Calculated properties

Within ωB97X-D3(BJ), gaseous CF3CH=CF2 (name: 1,1,3,3,3-pentafluoropropene) is found to have a zero-point energy of 1.162 eV. XeF2 on an unpassivated rutile SnO2(110) surface (coverage 0.78 per nm², reacted: split into XeF (on O) and F (on Sn), 1 Xe-F bond opened) was studied in r2SCAN+rVV10 (remark: not checked against measurements; depends on the slab's thickness; other products may be lower), where its reactive adsorption energy from the gas (negative if exothermic) equals -2.24 eV. Within DFT-PBEsol, (Zn + Ta)-doped rutile TiO2 (12-f.u. cell, Ti sites substituted with 2 Zn and 4 Ta) (lowest arrangement found, stress-free, space group Cmm2) (remark: not checked against measurements) is found to have a lowest zone-center optical phonon (36-atom cell, no LO-TO splitting) of 46 cm-1 and a highest zone-center optical phonon (36-atom cell, no LO-TO splitting) of 866 cm-1. Within rev-vdW-DF2, *AlH3I → *AlH2I + *H on theta-CuAl2(001) (Al-terminated) is found to have a Al-H distance in the transition state (breaking bond) of 4.10 Å, a magnitude of the transition state's imaginary frequency (rigid slab) of 381 cm-1 and a zero-point correction to the forward barrier of -0.06 eV. the reaction Ni(dmap)2* + H* → Ni(dmap)* + Hdmap* on Ni/Si-terminated NiSi(111) (Hdmap: 1-dimethylamino-2-propanol, dmap: 1-dimethylamino-2-propoxide) was studied in harmonic transition-state theory on optB88-vdW//rev-vdW-DF2 (remark: the same calculation in rev-vdW-DF2 missed its lab check on barriers; the saddle is only one stage's, and another may be higher; DFT didn't follow the whole path), where its log10 of the forward rate constant in s⁻¹ (200 °C, per site at unit coverages) equals 1.9, its log10 of the forward rate constant in s⁻¹ (300 °C, per site at unit coverages) equals 3.9, its log10 of the forward rate constant in s⁻¹ (400 °C, per site at unit coverages) equals 5.3 and its log10 of the backward rate constant in s⁻¹ (300 °C, per site at unit coverages) equals -10.2. wurtzite Ga0.75Sc0.25N alloyed with In at 2.08% of the cation sites (zero external stress, random alloy modelled by one Ga35Sc12InN48 SQS) was studied in HSE06 on r2SCAN+rVV10 geometries (remark: this method missed its lab check), where its theoretical band gap (counting any defect levels) equals 3.6 eV. Within DFT-HSE06, an Ir dopant on a Hf site (IrHf) in monoclinic hafnium oxide (P2_1/c, monoclinic) (remark: spin-orbit coupling matters here, and is left out; less sure for a partly filled d or f shell; the host's gap may be too narrow) is found to have a transition level above valence band (-1/-3) of 4.44 eV and a transition level below conduction band (-1/-3) of 1.24 eV. Within r2SCAN+rVV10, a (101)-oriented TiO2/ZrO2 superlattice in the rutile structure (Pc phase at zero stress, repeating sequence of 1 and 1 cation layers, referred to the undistorted rutile axes) (remark: not checked against measurements; the cell is polar, so this may be a frozen ferroelectric's response; undoped rutile TiO2 comes out much too soft) is found to have an ionic polarization from formal charges of 15.3 μC/cm². the aqueous cleavage of the Si-C bond of SiF3-CH3 (a cluster model of a low-k organosilicate) by F⁻ (4 further explicit waters, etchant at 1 mol/L, associative path) was studied in DLPNO-CCSD(T)/CBS//B3LYP-D4 plus ωB97M-V/SMD solvation (remark: this method missed its lab check), where its Gibbs energy barrier at 25 °C (largest rise from the reactants or any minimum reached first) equals 129.6 kJ/mol and its log10 of the Eyring rate per bond in s⁻¹ (25 °C, 1 mol/L of etchant) equals -9.9. Within RPBE, a lone Ru adatom on the Mg-alloyed Co(0001) surface, with Mg in 25% of top-layer sites (remark: not checked against measurements; the added element's arrangement is assumed) is found to have a hopping diffusion barrier in the easiest direction of 1.216 eV and a barrier for exchange with a surface atom of 1.339 eV. the product adduct in the gas-phase ligand-exchange reaction of MoO2Br2 with AlH(CH3)2 to give MoH(O)2Br and Al(CH3)2Br (spin-zero state) was studied in ωB97X-D3(BJ), where its Mo-Br distance (bond that the reaction breaks) equals 2.57 Å, its Mo-Br Mayer bond order (bond that the reaction breaks) equals 0.80, its Al-H distance (bond that the reaction breaks) equals 3.99 Å, its Al-H Mayer bond order (bond that the reaction breaks) equals 0.00, its Mo-H distance (bond that the reaction forms) equals 1.68 Å and its Mo-H Mayer bond order (bond that the reaction forms) equals 0.92. Within transition-state theory on HSE06-D3(BJ)//r2SCAN+rVV10, the reaction O-H* + SiCl4 → O-SiCl3* + HCl (first ligand exchange) on Si(100)-(2×1), with one OH and one H on each dimer, and every OH on the same side of the row (1.18 nm² cell) (remark: r2SCAN+rVV10 missed its lab check on barriers) is found to have a log10 of the rate of crossing the barrier in s⁻¹ (from the gas at 1 Torr, per free site, 100 °C) of -1.8, a log10 of the rate of crossing the barrier in s⁻¹ (from the gas at 1 Torr, per free site, 200 °C) of -1.3, a log10 of the rate of crossing the barrier in s⁻¹ (from the gas at 1 Torr, per free site, 300 °C) of -1.0, a log10 of the rate of crossing the barrier in s⁻¹ (from the gas at 1 Torr, per free site, 400 °C) of -0.7, a log10 of the rate constant of crossing the barrier in s⁻¹ (from the adsorbed state, 100 °C) of 4.5 and a log10 of the rate constant of crossing the barrier in s⁻¹ (from the adsorbed state, 200 °C) of 6.0. wurtzite GaN alloyed with Sc at 33.3% of the cation sites ((0001) film, biaxial strain ε = -2%, one quasi-random cation arrangement in a Ga32Sc16N48 cell) was studied in r2SCAN+rVV10, where its effective coordination number of Ga equals 4.0, its mean bond length of Ga equals 1.945 Å, its effective coordination number of Sc equals 4.0, its mean bond length of Sc equals 2.060 Å, its effective coordination number of N equals 3.9 and its mean bond length of N equals 1.976 Å. C on As's site in cubic BAs (F-43m) (charge -1, no free-carrier scattering, 1e20 defects/cm³) was studied in HSE06 (partly with r2SCAN force constants) + T-matrix and Boltzmann transport (remark: the same calculation in r2SCAN missed its lab check on dopants that give free carriers; from a small supercell, whose images affect the defect strongly), where its mean phonon-defect scattering rate from the force-constant change alone (1.5 THz) equals 0.011 ns⁻¹, its mean phonon-defect scattering rate from the force-constant change alone (2 THz) equals 0.047 ns⁻¹, its mean phonon-defect scattering rate from the force-constant change alone (3 THz) equals 0.49 ns⁻¹, its mean phonon-defect scattering rate from the force-constant change alone (4 THz) equals 3.0 ns⁻¹, its mean phonon-defect scattering rate from the force-constant change alone (6 THz) equals 21 ns⁻¹ and its mean phonon-defect scattering rate from the force-constant change alone (8 THz) equals 34 ns⁻¹. Within r2SCAN+rVV10, the reaction O-SiH2(NEt2)* → O-SiH2(NHEt)* + CH2=CH2 (alkene elimination; following O-H* + SiH2(NEt2)2 → O-SiH2(NEt2)* + HNEt2; the grafted Si is bonded to one O of the surface) on silanol-terminated SiO2(101) in the α-cristobalite structure, αOH = 4.9 OH/nm² (single silanols only) (slab model with a 1.63 nm² lateral cell) (remark: not checked against measurements) is found to have an activation barrier of 2.02 eV and a reverse barrier (from the adsorbed products) of 1.10 eV. Within PBEsol ΔSCF on r2SCAN+rVV10 geometries, a surface O atom (bonded to 2 H and 2 La; donating an H bond to O, donating an H bond to S; 0.1 Å above the adsorbate-free surface's top heavy atom) beside reacted EtSH (split into C2H5S (on La) and H (on O)) on (0001)-oriented hexagonal La2O3 with a hydroxylated surface carrying 10.0 OH sites per nm² (adsorbate coverage of 0.83 per nm²) (remark: its lab check passed, but had no case like this; one of several forms of this termination; the surface is metastable, as it has a lower form; other products may be lower; a little less sure, as it converged slowly) is found to have a core-level O 1s binding energy (from the vacuum level of the adsorbate-free surface, calibrated to one measured line) of 535.90 eV. Ru2B3 (P63/mmc) was studied in DFT-r2SCAN (remark: not checked against measurements), where its squared Drude plasma energy (along a) equals 26.9 eV² and its squared Drude plasma energy (along c) equals 18.4 eV². Within DD-PBE0 on HSE06 geometries, Cu on Ti's site in tetragonal SrTiO3 (I4/mcm) (charge -2, spin 1/2, about C1 symmetry, nucleus: O with 1 Ti at 1.86 Å, 1 Cu at 1.98 Å and 4 Sr at 2.69 to 2.78 Å, 1.98 Å from the atom with the most spin, mean of 2 alike) (remark: some of the distortion may be the host's own) is found to have an isotropic ¹⁷O hyperfine coupling a of -50.7 MHz, an axial ¹⁷O hyperfine coupling b (A∥ = a + 2b) of -11.5 MHz, a quadrupole coupling eQVzz/h of ¹⁷O of -2.36 MHz and a net spin on the atom (in its Voronoi cell) of 0.066 electrons. a single Co atom adsorbed on the pristine β-Si3N4(0001) surface (non-reacted adsorption configuration) was studied in rev-vdW-DF2 (remark: the same calculation in r2SCAN+rVV10 missed its lab check; the surface is metastable, as it has a lower form), where its binding energy against the free atom (positive if bound) equals 4.53 eV. A Ge dopant on a P site (GeP) in gallium phosphide (q = -1, defect density 1×10²⁰ cm⁻³, without phonon-carrier scattering) was studied in r2SCAN + T-matrix and Boltzmann transport (remark: this method missed its lab check on dopants that give free carriers; the defect's scattering is probably a little low), where its mean phonon-defect scattering rate from the force-constant change alone (0.5 THz) equals 0.0010 ns⁻¹, its mean phonon-defect scattering rate from the force-constant change alone (1 THz) equals 0.018 ns⁻¹, its mean phonon-defect scattering rate from the force-constant change alone (1.5 THz) equals 0.12 ns⁻¹, its mean phonon-defect scattering rate from the force-constant change alone (2 THz) equals 0.70 ns⁻¹ and its mean phonon-defect scattering rate from the force-constant change alone (3 THz) equals 20 ns⁻¹. Within DFT-HSE06, monoclinic P21/c HfO2 co-doped with Gd (3.12%) and Nb (3.12%) on the cation sublattice (zero external stress, random alloy modelled by one Hf30GdNbO64 SQS) (remark: not checked against measurements) is found to have a shortest edge of the pseudocubic cell of 5.135 Å, a middle edge of the pseudocubic cell of 5.181 Å and a longest edge of the pseudocubic cell of 5.310 Å. Within DFT-HSE06, Al on N's site in wurtzite AlN (P63mc) (charge 0, spin 1, about C3v symmetry) (remark: such values missed their lab check; not corrected for spin contamination) is found to have a zero-field splitting D (spin-spin part only) of 3629 MHz and a size of the zero-field splitting E (spin-spin part only) of 0.00 MHz. Within PBE0-D3(BJ)//ωB97X-D3(BJ), gaseous C2F3⁺ (triplet, cation of: trifluorovinyl radical) (remark: a ground state's spin is unsure) is found to have an electronic energy of the singlet relative to the triplet of 0.34 eV. An O atom (bonded to 3 In and 1 Zn; 2.52 Å from the defect) at an O vacancy holding one H (charge +1; as H on metal; the missing O was bonded to 1 In and 2 Zn; nearest metals Zn at 2.0 Å, Zn at 2.2 Å, In at 2.5 Å, Zn at 3.0 Å and In at 3.1 Å) in amorphous mixed oxide of indium, gallium and zinc in the atomic proportions 2:1:3 was studied in HSE06 on r2SCAN geometries (remark: such values missed their lab check; a learned potential made the glass; the sign means little, as η is near 1), where its quadrupole coupling C_Q of ¹⁷O equals -1.90 MHz. Within rev-vdW-DF2//r2SCAN+rVV10, the removal of one surface atom as SiF(g) on 4H-SiC(0001), with one H on each top Si atom, after replacing 12.2 H per nm² by F (periodic surface cell, 0.98 nm² in area) (remark: not checked against measurements; a rebuilt layer, which a real surface needn't reach; an upper bound; on the hexagonally stacked one of this polytype's two terraces) is found to have a removal energy (at the easiest site found, with any ligands taken from the surface) of 9.26 eV. Within r2SCAN with a full core hole, the mean spectrum of 8 random O atoms in amorphous form of Ga2O3 (sample 2, generated by quenching, no defect introduced, smeared by 1 eV, energy axis anchored to the peak position measured for ZnO) (remark: not checked against measurements; a learned potential made the glass) is found to have a peak cross-section of the O K-edge absorption (1st of 2 peaks) of 1.23 Mb and a peak cross-section of the O K-edge absorption (2nd of 2 peaks) of 0.83 Mb. Diffusion of Ti-site Ta via Ti vacancies in C54-titanium disilicide (path: the lowest for long-range travel) was studied in DFT-PBEsol (remark: a rival form or path lies close; not checked against measurements), where its migration barrier at a hydrostatic volume change of -1.5% equals 5.077 eV, its migration barrier at a hydrostatic volume change of +1.5% equals 4.819 eV, its migration barrier at -2% biaxial strain in the (001) plane equals 5.140 eV, its migration barrier at +2% biaxial strain in the (001) plane equals 4.639 eV, its migration barrier at -1% strain under uniaxial stress along [100] equals 4.970 eV and its migration barrier at +1% strain under uniaxial stress along [100] equals 4.909 eV. Within RPBE ΔSCF on r2SCAN+rVV10 geometries, a C atom (bonded to 3 H and C; 4.0 Å above the adsorbate-free surface's top heavy atom) of intact adsorbed Si(OEt)4 on clean (110) surface of RuAl (adsorbate coverage of 1.00 per nm²) (remark: its lab check passed, but had no case like this; at best metastable, as a reacted form is lower; the hole is probably overscreened in this small cell; a charge-transfer final state, so the main line may lie higher) is found to have a core-level C 1s binding energy (from the Fermi level, calibrated to one measured line) of 285.07 eV. Within ωB97M-V//ωB97X-D3(BJ), gaseous SeOCl2 (name: dichlorooxoselenium) is found to have a change in the cation's energy on relaxing from the neutral's geometry of -0.25 eV and a change in the anion's energy on relaxing from the neutral's geometry of -1.93 eV. niobium indium carbide MAX phase was studied in r2SCAN + Boltzmann transport with electron-phonon scattering (remark: this method missed its lab check on Hall coefficients for a constant mean free path), where its ordinary weak-field Hall coefficient at 295 K (negative if electron-like) (field along a) equals -3.90 ×10⁻¹⁰ m³/C, its ordinary weak-field Hall coefficient at 295 K (negative if electron-like) (field along c) equals -0.174 ×10⁻¹⁰ m³/C, its ordinary weak-field Hall coefficient at 295 K (negative if electron-like) (averaged over directions) equals -2.66 ×10⁻¹⁰ m³/C and its phonon-limited Hall mobility at 295 K (from the means over directions) equals 11 cm²/(V s). Within DFT-HSE06, monoclinic (P21/c) Hf0.5Zr0.5O2 with Lu on 12.5% of the cation sites and Nb on 12.5% of the cation sites (stress-free, one quasi-random Hf12Zr12Lu4Nb4O64 cell) (remark: not checked against measurements) is found to have a shortest edge of the pseudocubic cell of 5.141 Å, a middle edge of the pseudocubic cell of 5.188 Å and a longest edge of the pseudocubic cell of 5.323 Å. Within r2SCAN+rVV10, N2O on unpassivated, bare Cu(111) (molecular adsorption, coverage 1.14 nm⁻²) (remark: at best metastable, as a reacted form is lower in r2SCAN+rVV10) is found to have a shortest nonbonded distance from adsorbate O to surface Cu of 3.03 Å, a largest change in N-O bond length on adsorption of 0.002 Å and a largest change in N-N bond length on adsorption of 0.001 Å.